{"formula": "In3PAsSb", "sg": "Imm2", "case": "(010) surface, 6.6 Å film", "xc": "DFT (PBE)", "ionisation energy [eV]": 4.69}
{"formula": "Bi4Sb2Te9", "case": "freestanding sheet", "xc": "DFT-LDA", "ionisation energy [eV]": 5.39}